{"compound": "bare Ru(0001) versus amorphous SiO2 with 4.1 OH per nm²", "system": "initial uptake of bis(cyclopentadienyl)ruthenium after the inhibitor trimethoxy(propyl)silane (100 Pa; a full layer wherever it stays), precursor at 10 Pa", "method": "transition-state theory on rev-vdW-DF2//r2SCAN+rVV10 (no better than guessing on published processes)", "remark": "this method missed its lab check on sticking probabilities; first steps on ideal surfaces, not a film's selectivity; one patch of a glass that a learned potential made; the slab has a lower form; this approach missed its lab check on selectivity; uptake on Ru(0001) may be too high", "log10 of the uptake rate ratio of Ru(0001) to SiO₂ at 150 °C": 8.4, "log10 of the uptake rate ratio of Ru(0001) to SiO₂ at 250 °C": 5.9, "log10 of the uptake rate ratio of Ru(0001) to SiO₂ at 350 °C": 4.2}